Q: What does GW (G₀W₀@PBE) give for Ge₃Si [P6̄m2, hexagonal] (remark: doubtful: the step to a band edge, which was taken from another method's bands, may not hold here)?
A: The calculated Eg (direct) is 0.831 eV.

Q: What does PBE give for the scandium indium nitride Sc₄InN₅ [Immm, orthorhombic]?
A: The electron band mass is 0.31 mₑ.